At the HSE06 level, the (001) surface of Ca3In3Sn2 (space group Cmcm) (16.3 Å film) shows a WF of 3.86 eV. According to PBEsol, NiHf₃Ge₂ (100) (space group Pnma) (5.3 Å thick) has a WF of 4.29 eV. At the HSEsol level, the (110) surface of V4MoPt5 (space group P4/mmm) (7.6 Å film) shows a WF of 4.92 eV. According to LDA, MoTi₅ (110) (space group P1̄) (7.9 Å thick) has a WF of 3.47 eV. According to r2SCAN, the (100) surface of LaPdSi (space group I41md) (8.5 Å film) has a WF of 3.25 eV. According to LDA, V₂AlTiC₄ (010) (space group C2/m) (5.9 Å thick) has a WF of 4.31 eV. At the HSE06 level, the (101) surface of CaLa2Cu2O6 (space group I4/mmm) (11.1 Å film) (remark: doubtful) shows a WF of 4.52 eV. At the BLYP level, InCuAu (110) (space group I4mm) (9.6 Å thick) shows a WF of 4.12 eV. At the vdW-DF3-opt1 level, CsF₂ (001) (space group I4/mmm) (17.8 Å thick) shows a WF of 7.20 eV. According to PBEsol, a (10-10) film of FeMn₃Hf₂ (ca. 12 Å thick, in the ordered crystal's own setting, outermost Mn sites occupied by Cr) (remark: doubtful) has a WF of 3.67 eV. At the r2SCAN+SOC level, Pd₃S₂ (101̄1) (space group R32) (8.7 Å thick) shows a WF of 4.88 eV. At the HSE12s level, InNi₃ (0001) (space group P6₃/mmc) (6.2 Å thick) (remark: doubtful) shows a WF of 4.30 eV. At the HSE06 level, a (100) film of Ag₂Au₈Sc (thickness ≈ 14 Å, indices referred to the ordered cell) shows a WF of 4.24 eV. According to r2SCAN+SOC, Ti₅ZrC₆ (010) (space group C2/m) (4.6 Å thick) has a WF of 4.10 eV. At the LDA level, the (001) surface of ZrNiGe (space group Pnma) (3.6 Å film) shows a WF of 3.78 eV. According to AM05, the (001) surface of CaMgIn (space group Pnma) (17.5 Å film) has a WF of 2.36 eV.